formula; theory; remark; energy barrier for migration of the pair formed by Cl on a Ru site and a Ru vacancy [eV]; migration barrier of the Cl interstitial or interstitialcy [eV]
Cl migration in bulk Ru; RPBE; the same calculation in r2SCAN missed its lab check; 2.73; 0.82